DFT results

rev-vdW-DF2 run on HCl adsorbed on Mo(321) with an Cl precoverage of 9.0 nm⁻², periodic surface cell of 1.11 square nanometres (remark: this method missed its lab check on clean surfaces) finished: E_ads (negative if bound) = -0.21 eV